DFT results

rVV10 gives a neutral S vacancy (site 5 of 5) in Mo3ReS5Se3 [Cm] (24-atom cell, from the pure elements) a defect formation energy of 3.07 eV.
r²SCAN+rVV10 predicts that TlAsTe2 [R3m, rhombohedral] has a calculated smallest direct gap of 0.682 eV.
HSE06 hybrid DFT gives YHfNi2Al4 [Amm2, orthorhombic] (remark: doubtful: it includes the strain energy of another functional's geometry) an energy of formation of -0.67 eV/atom.
GGA-PBEsol gives InSn [Pmmn, orthorhombic] an energy of formation of 0.00 eV/atom.
BEEF-vdW gives a (110)-oriented tetragonal germanium phosphide surface (5.0 Å thick film) a work function of 5.19 eV.
r2SCAN meta-GGA predicts that Ba substituting for Cs in Cs2PdF4 [P4/mmm] (1 in 8) has a substitution energy of -2.30 eV.
GGA-PBEsol gives a neutral Al interstitial in InGa5AlSb7 [Cm] (42-atom cell, from the pure elements) (remark: doubtful: it relaxed to a cell whose proportions differ from the given one's by over 8%) a defect formation energy of 1.29 eV.
r2SCAN meta-GGA predicts that a (010)-oriented Ca2ZrSnS6 surface [P21/c, monoclinic] (10.5 Å thick film) (remark: doubtful: it includes the strain energy of another functional's geometry) has a surface energy of 0.60 J/m2.
r2SCAN meta-GGA gives In substituting for Hf in BaHfN2 [P4/nmm] (1 in 8) a lattice constant a of 4.137 Å, a lattice constant c of 8.404 Å, a mean distance from the doped site to its 5 nearest neighbours of 2.266 Å and a change in volume per atom of 0.389 %.
r2SCAN meta-GGA gives a (010)-oriented RuInO4 surface [P2/c, monoclinic] (11.4 Å thick film) (remark: not the ground state) a surface energy of 1.03 J/m2.
B3PW91 predicts that MgZnMo2O8 [P2] has a calculated band gap of 4.20 eV.
r2SCAN meta-GGA gives a (101)-oriented CaLaCo4As4 surface [P4/mmm, tetragonal] (7.4 Å thick film) (remark: doubtful) a surface energy of 1.08 J/m2.